Within r²SCAN, VSbO5 in P4/nmm is found to have a hole mass (harmonic mean over directions) of 1.789 m_e. Within WC, LiAuS in Cmcm is found to have a hole mass (harmonic mean over directions) of 0.553 m_e. KO3At in R3c was studied in r²SCAN, where its hole mass (harmonic mean over directions) equals 0.320 m_e. Within TASK, PdGeS4 in C2/m is found to have a hole mass (harmonic mean over directions) of 0.831 m_e. Within r²SCAN, MgAg2SnSSe3 in Cm is found to have a hole mass (harmonic mean over directions) of 0.302 m_e. Within OFR2, ZnNa2O2 in I4/mmm (remark: doubtful) is found to have a hole mass (harmonic mean over directions) of 1.929 m_e. Within r2SCAN+D3(BJ), SiSe2O6 in P2_1/c is found to have a hole mass (harmonic mean over directions) of 2.741 m_e and a highest zone-centre vibration of the computed cell of 888.6 cm⁻¹. SnCs2Cl3Br in I4mm was studied in r²SCAN, where its hole mass (harmonic mean over directions) equals 0.231 m_e. Ag2MgGeS4 in P-42m was studied in r²SCAN, where its hole mass (harmonic mean over directions) equals 1.455 m_e. CdZnAs2O7 in Cc was studied in r²SCAN, where its hole mass (harmonic mean over directions) equals 1.506 m_e and its highest zone-centre vibration of the computed cell equals 952.1 cm⁻¹. WHfNa2O6 in R-3 was studied in PBEsol (remark: doubtful), where its hole mass (harmonic mean over directions) equals 4.115 m_e. Ga2Al2AsP2Sb in Cmm2 was studied in PBEsol, where its hole mass (harmonic mean over directions) equals 0.185 m_e, its shear modulus (Hill average) equals 40.64 GPa, its Young's modulus (Hill average) equals 102.5 GPa, its highest zone-centre vibration of the computed cell equals 406.0 cm⁻¹, its energy of mixing from Ga2Al2As3Sb and Ga2Al2P3Sb in the Cmm2 structure equals 2.833 meV/atom and its Poisson's ratio (Hill average) equals 0.261. Mg2SiTe4 in I-42m was studied in LDA (remark: doubtful), where its hole mass (harmonic mean over directions) equals 0.747 m_e. Within LAK, Al2In2As3Sb in R3m (remark: doubtful: the gap is so narrow that the bands may be inverted) is found to have a hole mass (harmonic mean over directions) of 0.171 m_e. Na2HgTe2 in I4/mmm was studied in N12 (remark: doubtful), where its hole mass (harmonic mean over directions) equals 0.789 m_e. SrBaSb2O4Cl2 in Amm2 was studied in GAM, where its hole mass (harmonic mean over directions) equals 3.001 m_e, its shear modulus (Hill average) equals 17.09 GPa, its Young's modulus (Hill average) equals 45.06 GPa, its highest zone-centre vibration of the computed cell equals 563.8 cm⁻¹, its energy of mixing from SrSbO2Cl and BaSbO2Cl in the Cmcm structure equals 3.313 meV/atom and its Poisson's ratio (Hill average) equals 0.318. Ca2OS in R-3m was studied in LAK, where its hole mass (harmonic mean over directions) equals 0.676 m_e. K4H2SeSI2 in Pm was studied in TM, where its hole mass (harmonic mean over directions) equals 1.510 m_e and its energy of mixing from K2HSI and K2HSeI in the P21/m structure equals 1.402 meV/atom. Cs2RbAs in Fm-3m was studied in vdW-DF3-opt1, where its hole mass (harmonic mean over directions) equals 0.772 m_e, its shear modulus (Hill average) equals 4.49 GPa, its Young's modulus (Hill average) equals 12.17 GPa, its elastic constant C11 equals 14.56 GPa and its elastic constant C12 equals 14.00 GPa. Pb4Rb3CsBr12 in Pm was studied in r2SCAN-L, where its hole mass (harmonic mean over directions) equals 1.664 m_e. Within rVV10, TlBa2SbO6 in I4/m (remark: doubtful) is found to have a hole mass (harmonic mean over directions) of 1.490 m_e. B2CS in I-42d was studied in GLLB-SC, where its hole mass (harmonic mean over directions) equals 0.393 m_e. Within PBEsol, HfLa2MgO6 in R-3 is found to have a hole mass (harmonic mean over directions) of 1.067 m_e. Within PBEsol, ordered Si0.25Ge0.75N in Pm is found to have a hole mass (harmonic mean over directions) of 0.332 m_e, a shear modulus (Hill average) of 63.90 GPa, a Young's modulus (Hill average) of 154.4 GPa, a highest zone-centre vibration of the computed cell of 912.2 cm⁻¹, an energy of mixing from SiN and GeN in the Pnnm structure of 1.581 meV/atom and a Poisson's ratio (Hill average) of 0.208.